Calculated properties

LaYB6C6 (R3m) was studied in DFT (PBEsol) (remark: doubtful: the cell and its end members may not have kept one structure), where its enthalpy of mixing ΔH_mix from the R3m end members LaB3C3 and YB3C3 equals 40.99 meV atom⁻¹.